formula; space group; case; functional; remark; result
TiSi2; Fddd, #70; free-standing (010) nanofilm (thickness 1.24 nm), a<b<c axis convention, 18 atomic layers, both sides ending in Si with the cut 0.72 Å above the next Ti layer, ordered layer of adsorbed Cl (4.9 atoms/nm²) on the top surface, evaluated at 300 K for current along [100], by projection on atomic spheres; r2SCAN; -; "fraction of the ballistic conductance carried by the adsorbed Cl atoms 1.1 %; G_layer/G_total (ballistic, layer 1 from the top, Si) 1.5 %; G_layer/G_total (ballistic, layer 2 from the top, Ti) 12.5 %; G_layer/G_total (ballistic, layer 3 from the top, Si) 1.1 %; G_layer/G_total (ballistic, layer 4 from the top, Si) 1.2 %; G_layer/G_total (ballistic, layer 5 from the top, Ti) 9.8 %"
gaseous VBr; -; name: vanadium monobromide; binary-encounter-Bethe (BEB) theory on Hartree-Fock orbitals with an ωB97M-V threshold; "not checked against measurements; its ionization threshold is unsure"; maximum of the total ionization cross section σ_ion(E) for electron collisions 10.0 Å²